Calculated properties

formula & space group & case & method & result & measured \\
\hline
lead gallium oxide (PbGaO₂) & #166 & - & DFT (r2SCAN) & volume 14.1 Å³ per atom & - \\
Rh4Al13 & C2/m & - & DFT (r2SCAN) & shear modulus 66 GPa; Young's modulus 170 GPa & - \\
Be16Ge8Si8SbP31 & P1 & - & r2SCANh & volume 17.2 Å³ per atom & - \\
Mg3WN4 & Pmn21 & wavelength: 589 & HSE06 with independent particles & absorption coefficient at 589 nm on HSE06's bands 0 per μm; electronic permittivity by independent particles on HSE06's bands 4.67; Abbe number on HSE06's bands 25.4 & - \\
silver zinc aluminum selenide (AgZn₂AlSe₄) & #121 & - & an optimally tuned hybrid with spin-orbit coupling & theoretical band gap 2.73 eV & - \\
calcium tantalum oxide (CaTa₂O₄) & #57 & - & hybrid DFT (HSE06) & net magnetic moment 0.00 μB per atom & - \\
intermetallic W₃Re & #225 & (1 1 1) slab & DFT (PBEsol) & work function 4.31 eV & - \\
Sb(PO4)(OH) & P-1 & - & DFT (r2SCAN) & bulk modulus 44 GPa & - \\
calcium aluminum niobium oxide (Ca₂AlNbO₆) & #14 & - & G0W0@r2SCAN & theoretical band gap by G0W0 5.76 eV & - \\
octasulfur monoxide & #29 & (1 0 0) slab & r2SCAN+rVV10 & surface energy 0.19 J/m² & - \\
nickeline (nickel arsenide) & #194 & - & r2SCAN+rVV10 & density 7.95 g/cm³; cohesive energy 4.30 eV/atom; states at Fermi level 0.456 per eV per atom & density 7.57 g/cm³ (hexagonal) \\
strontium aluminate & #4 & - & DFT (r2SCAN) & binding energy of a hydrogen-like donor 125.8 meV; orbital radius of a hydrogen-like donor 7.1 Å; static permittivity that screens a point charge 8.7 & - \\